We ran r2SCAN on cubic Cu$_3$LaO$_{12}$Ru$_4$ (space group Im$\bar{3}$, cubic) and found that its EFG asymmetry (Ru) is 0.00, its Ru quadrupolar coupling magnitude is 13.2 MHz, its highest nuclear quadrupole resonance frequency of ruthenium is 3.95 MHz, its principal EFG component V$_{zz}$ at the O site is -8.25 ×10²¹ V/m², its EFG asymmetry (O) is 0.38 and its O quadrupolar coupling magnitude is 5.10 MHz.

When tetragonal Au$_2$GaPd$_5$ (space group I4/mmm, tetragonal) is calculated with r2SCAN, the 4p orbital population per Ga atom (occupied states) is 2.0 and the band center ε_4p − E$_F$ of occupied Ga states is -3.83 eV.

When rhombohedral ordered Cs$_{0.5}$Rb$_{0.5}$ReO$_4$ (space group R$\bar{3}$m, rhombohedral) is calculated with HSE06, the computed band gap E$_g$ is 5.97 eV.

When orthorhombic CdK$_2$Sn (space group Cmcm, orthorhombic) is calculated with r2SCAN, the effective mass of electrons along the crystallographic c axis is 0.27 m₀, the electron effective mass along the a axis is 0.71 m₀ and the electron effective mass along the b axis is 2.0 m₀.

We ran r2SCAN+rVV10 on monoclinic C$_4$H$_6$CaN$_6$O$_8$P$_2$ (space group P2$_1$/c, monoclinic) and found that its electron effective mass is 8.60 m₀.

We ran r2SCAN+U on rhombohedral Cr$_3$GaNa$_3$O$_8$ (space group R$\bar{3}$m, rhombohedral) and found that its ΔH$_f$ is -2.17 eV/atom.

When tetragonal AlFeGa$_4$ (space group I4/mcm, tetragonal) is calculated with r2SCAN, the interband ε$_2$ at 0.5 eV is 58, the interband ε$_2$ at 0.75 eV is 44, the interband ε$_2$ at 1 eV is 40, the interband ε$_2$ at 1.25 eV is 30, the interband ε$_2$ at 1.5 eV is 38 and the interband ε$_2$ at 2 eV is 34.

We ran r2SCAN on trigonal HfNTa (space group P3m1, trigonal) and found that its N_5d(E$_F$) of Hf in states/(eV·Hf atom) is 0.25, its N_5d(E$_F$) of Ta in states/(eV·Ta atom) is 0.29 and its N_2p(E$_F$) of N in states/(eV·N atom) is 0.044.

When tetragonal KLi$_2$O$_4$V (space group I$\bar{4}$2m, tetragonal) is calculated with r2SCAN shifted to the HSE06 gap, the direct absorption onset at α = 1 μm⁻¹ is 5.52 eV, the computed absorption onset energy minus bandgap is 0.03 eV, the direct absorption onset at α = 10 μm⁻¹ is 5.68 eV, the absorption coefficient at 589 nm from direct transitions is 0.00 per μm and the ideal solar cell efficiency for a 0.5 μm thick absorber with direct absorption only is 0.0 %.

We ran r2SCAN on rhombohedral Ag$_3$AsSe$_3$ (space group R3c, rhombohedral) and found that its formation energy relative to the convex hull is 18 meV atom⁻¹, its crystal binding energy relative to isolated atoms is 2.86 eV/atom and its volumetric mass density is 6.29 g/cm^3.

We ran r2SCAN on orthorhombic MoTa$_7$ (space group Cmmm, orthorhombic) and found that its density of states at the Fermi energy is 1.10 per eV per atom.

When triclinic C$_7$H$_8$ClCuN$_3$O$_2$ (space group P$\bar{1}$, triclinic) is calculated with r2SCAN+rVV10, the total magnetic moment per atom is 0.00 μB per atom.

We ran r2SCAN+rVV10 on monoclinic S$_6$SnSr$_5$ (space group C2/m, monoclinic) and found that its linear pressure coefficient of E$_g$ is -86.6 meV/GPa, its computed band gap volume deformation potential is 4.80 eV, its computed direct-gap volume deformation potential a$_V$ is 4.55 eV and its bulk modulus −V(∂P/∂V) is 55.5 GPa.

We ran r2SCAN+rVV10 on orthorhombic In$_2$Se$_2$SrTe$_2$ (space group Cccm, orthorhombic) and found that its density of states effective mass for electrons is 1.2 m₀, its conduction-band effective DOS at 300 K is 3.4e+19 per cm³, its energy offset of the second conduction band from the first is 0.32 eV, its m$_h$* is 0.72 m₀, its valence-band density-of-states effective mass is 1.2 m₀ and its N$_v$ at 300 K is 3.2e+19 per cm³.

When orthorhombic NiSn$_3$Y (space group Pbcm, orthorhombic) is calculated with r2SCAN, the N_4d(E$_F$) of Y in states/(eV·Y atom) is 0.67, the N_3d(E$_F$) of Ni in states/(eV·Ni atom) is 0.41, the N_5s(E$_F$) of Sn in states/(eV·Sn atom) is 0.039 and the N_5p(E$_F$) of Sn in states/(eV·Sn atom) is 0.34.

When monoclinic Al$_2$TaW (space group Pm, monoclinic) is calculated with r2SCAN, the elastic tensor component C$_{44}$ is 63.3 GPa, the elastic tensor component C$_{55}$ is 90.7 GPa, the elastic tensor component C$_{66}$ is 92.7 GPa, the elastic tensor component C$_{15}$ is 0.8 GPa, the elastic tensor component C$_{25}$ is -49.9 GPa and the elastic tensor component C$_{35}$ is 40.6 GPa.